Calculated properties

We ran r2SCAN+rVV10 on C11H10O4 (P-1) and found that its formation energy is -0.29 eV/atom.

We ran r2SCAN+rVV10 on t-barium tin tetrafluoride and found that its formation energy is -3.39 eV/atom.

We ran r²SCAN on Ca5Mg2Ni2 (Cmce, no. 64) and found that its formation energy is 0.01 eV/atom.

When Mg2IBr3 (P-3m1) is calculated with r2SCAN+rVV10, the formation energy is -1.58 eV/atom.

When Sr2TmMoO6 (C2/m, no. 12) is calculated with r2SCAN+U, the formation energy is -3.12 eV/atom.

When AcI2F (R3m, no. 160) is calculated with r2SCAN+rVV10, the formation energy is -2.80 eV/atom.

When Ca2RhGa3 (P63/mmc) is calculated with r²SCAN, the formation energy is -0.68 eV/atom.

We ran r²SCAN on CuPdO3 (Cmmm, no. 65) and found that its formation energy is -0.59 eV/atom.

We ran r²SCAN on Cr2RhN (P-6m2) and found that its formation energy is -0.41 eV/atom.

We ran r2SCAN+U on CaFe5(O2)(PO4)5 (P-1, no. 2) and found that its formation energy is -2.21 eV/atom.

We ran r²SCAN on LaBi3O4Cl4 (Amm2, no. 38) and found that its formation energy is -1.95 eV/atom.

We ran r²SCAN on LiCuP2O6 (C2/c, no. 15) and found that its formation energy is -2.06 eV/atom.

When Pd3Sb (Pmmn, no. 59) is calculated with r²SCAN, the formation energy is -0.39 eV/atom.

We ran r²SCAN on Ca2GaAl2 (C2/m, no. 12) and found that its formation energy is -0.39 eV/atom.

When In(SeO3)Cl (Pbca) is calculated with r2SCAN+rVV10, the formation energy is -1.31 eV/atom.

When NbFe2Pt (P4/mmm, no. 123) is calculated with r²SCAN, the formation energy is -0.20 eV/atom.